{"formula": "baddeleyite-type hafnia", "case": "Li(i)–In(Hf) complex, charge -1, spin 1/2, about C1 symmetry, nucleus: Hf with 7 O at 2.04 to 2.24 Å, 3.6 Å from the atom with the most spin", "xc": "HSE06", "remark": "hardly checked against measurements for such a metal; this charge is never the stable one; the orbital term is left out, and may be large; the isotropic part lacks core polarization", "¹⁷⁷Hf A-tensor eigenvalue of smallest magnitude [MHz]": 9.21, "¹⁷⁷Hf HFC principal value Aii (second largest in magnitude) [MHz]": 10.1, "principal component of A(¹⁷⁷Hf) with the largest absolute value [MHz]": 10.3}